Calculated properties

## Al2O3, Na migration by the interstitial mechanism, corundum, charge +1
RPA+ on r2SCAN's orbitals results
remark: this method missed its lab check
migration barrier (within the (0 0 1) plane): 2.80 eV

## wurtzite zinc monoxide, Br_i diffusion, singly negative
HSE06 results
remark: this method missed its lab check
migration barrier (in all three dimensions): 0.93 eV

## 4H-carborundum, Ar_i diffusion, net charge 0
RPA+ on HSE06's orbitals results
remark: At the highest saddle the closed shell isn't the lowest electronic state; r2SCAN's value in the smaller cell, where this and the later corrections are taken, differs from the larger cell's by 0.28 eV; this method missed its lab check
migration barrier (within the (0 0 1) plane): 1.99 eV

## β-molybdenum diboride, B_i diffusion, path: the easiest
r2SCAN on a learned potential's paths results
migration barrier: 1.44 eV

## wurtzite gallium mononitride, Ge_i diffusion, net charge +4
r2SCAN results
remark: In r2SCAN a form with the displaced host atom further from the guest, or the host further rearranged, lies up to 0.5 eV below the lowest compact form; this method missed its lab check
migration barrier (within the (0 0 1) plane): 1.80 eV

## zinc blende boron nitride, Ge_i diffusion, net charge 0
r2SCAN results
remark: this method missed its lab check
migration barrier (in all three dimensions): 6.01 eV

## diamond-cubic elemental silicon, migration of the C_Si–V_Si pair, net charge 0, unpaired electrons: 2
HSE06 results
remark: If the spin changes on the way, to 0 unpaired electrons, the barrier in r2SCAN could be as low as 2.46 eV; If the spin changes on the way, to 0 unpaired electrons, the barrier in HSE06 could be as low as 2.37 eV; this method missed its lab check
migration barrier (in all three dimensions): 2.49 eV

## CdTe (space group F-43m), Cl migration by the vacancy mechanism, zinc-blende, on Te's site, paired with a vacancy of Te, charge +1
HSE06 results
remark: The lowest form's or the saddle's largest moves, in the smaller cell and then in HSE06, add up to over 0.8 Å, so HSE06's value is less sure
migration barrier (in all three dimensions): 1.68 eV

## bixbyite yttrium sesquioxide, Ga_i diffusion, triply positive
r2SCAN results
migration barrier (in all three dimensions): 1.34 eV

## zinc blende ZnS, migration of the Ti_Zn–V_Zn pair, net charge 0
HSE06 results
migration barrier (in all three dimensions): 1.24 eV
top of the highest hop in which the guest moves: 1.06 eV

## orthorhombic nickel monosilicide, migration of the Ga_Ni–V_Ni pair
r2SCAN results
migration barrier (along [0 1 0]): 2.25 eV
top of the highest hop in which the guest moves: 1.15 eV
upper bound on the migration barrier (in all three dimensions): 2.43 eV

## β-gallium sesquioxide, Na_i diffusion, singly positive
HSE06 results
migration barrier (along [0 1 0]): 0.37 eV